Computed values

Arsenic-site hydrogen (HAs) in gallium(III) arsenide (GaAs) was studied in DD-RSH-CAM, where its distance from the H atom to its nearest neighbour, Ga (charge +2) equals 1.64 Å, its displacement of the H atom from the lattice site (charge +2) equals 0.69 Å, its distance from the H atom to its nearest neighbour, Ga (charge 0) equals 1.59 Å, its displacement of the H atom from the lattice site (charge 0) equals 0.92 Å, its distance from the H atom to its nearest neighbour, Ga (charge -2) equals 1.62 Å and its displacement of the H atom from the lattice site (charge -2) equals 1.10 Å.